{"compound": "monoclinic hafnium telluride Hf2Te (100) surface", "space_group": "C2/m", "system": "15.1 Å film", "method": "r²SCAN", "computed band gap [eV]": 0.0}